First-principles data

Crystal & Space group & Theory & Spin part of the magnetisation [T] \\
\hline
Y$_{2}$Co$_{3}$Si & P6$_{3}$/mmc & r2SCAN + spin-orbit coupling & 0.43 \\